First-principles data

TaMnFe4 [F-43m] by r²SCAN => shear elastic modulus 106 GPa, tensile modulus 265 GPa, Poisson's ratio σ 0.24, density ρ 9.79 g/cc, B 172 GPa, universal elastic anisotropy index 0.04
Rh4Pt3Cu [C2/m] by r²SCAN => real relative permittivity (n² − k²) at 633 nm -27, imaginary part of the dielectric function at 633 nm 26